First-principles data

* tetragonal RbNaTa2O6 (P4/mmm), neutral O vacancy (VO) (2-fold site), 30-atom cell, from the pure elements: DFT (PBEsol) formation energy E_f 6.03 eV
* rhombohedral Y4RuIr2 (R-3m), neutral Y-on-Ru antisite (YRu), 28-atom cell, from the pure elements: MACE-MPA-0 (machine-learned potential) formation energy E_f 1.81 eV
* rhombohedral Hf2WTiC4 (R3m), neutral Ti-on-W antisite (TiW), 32-atom cell, from the pure elements: BLYP (remark: doubtful: it includes the strain energy of another functional's geometry) formation energy E_f -2.21 eV
* cubic ScMnFe4 (F-43m), neutral Sc-on-Fe antisite (ScFe), 24-atom cell, from the pure elements: r2SCAN meta-GGA formation energy E_f 0.70 eV
* rhombohedral Mn2Cr3AlS8 (R-3m), neutral S self-interstitial (S_i), 28-atom cell, from the pure elements: HSE06 hybrid DFT (remark: doubtful: it includes the strain energy of another functional's geometry) formation energy E_f 2.15 eV
* La2RhBi4 (P-4m2), neutral Bi vacancy (site 1 of 3), 28-atom cell, from the pure elements: r2SCAN meta-GGA formation energy E_f 0.94 eV
* monoclinic W3Si5C8 (Cm), neutral W vacancy (VW) (site 3 of 3), 32-atom cell, from the pure elements: r2SCAN meta-GGA formation energy E_f 1.08 eV
* In2Al5As5Sb2 (Cm), neutral Sb vacancy (site 2 of 2), 42-atom cell, from the pure elements: r2SCAN meta-GGA formation energy E_f 3.48 eV
* HfZrCN (I-4m2), neutral Hf-on-Zr antisite (next to 4 C and 2 N), 32-atom cell, from the pure elements: GAM (remark: doubtful: it includes the strain energy of another functional's geometry) formation energy E_f -0.13 eV
* trigonal Cd3Zn3S2Se4 (P3m1), neutral Cd-on-Zn antisite (CdZn) (next to 3 S and 1 Se), 48-atom cell, from the pure elements: SCAN+rVV10 (remark: doubtful: it includes the strain energy of another functional's geometry) formation energy E_f -0.11 eV
* Sn3Ge11Si2 (P3m1), neutral Sn-on-Ge antisite (site 3 of 11), 48-atom cell, from the pure elements: WC (remark: doubtful: it includes the strain energy of another functional's geometry) formation energy E_f 0.15 eV
* VMnIrNi (Pmmm), neutral Mn-on-Ir antisite, 32-atom cell, from the pure elements: r2SCAN meta-GGA (remark: doubtful) formation energy E_f 0.94 eV
* hexagonal Sr3RhN3 (P63/m), neutral Rh vacancy (VRh), 28-atom cell, from the pure elements: SevenNet-l3i5 (machine-learned potential) formation energy E_f 2.73 eV
* trigonal BeZnTe2 (P3m1), neutral Zn-on-Te antisite (ZnTe) (next to 1 Be and 3 Zn), 36-atom cell, from the pure elements: r2SCAN meta-GGA formation energy E_f 3.67 eV
* Ba5Bi2O2 (P4/mmm), neutral Ba vacancy (13-fold site), 36-atom cell, from the pure elements: HSE06 hybrid DFT (remark: doubtful: it includes the strain energy of another functional's geometry) formation energy E_f 3.77 eV
* triclinic TaSn2S4Se2 (P1), neutral Sn vacancy (VSn) (next to 3 S and 3 Se), 36-atom cell, from the pure elements: HSE06+D3(BJ) (remark: doubtful: it includes the strain energy of another functional's geometry) formation energy E_f 2.68 eV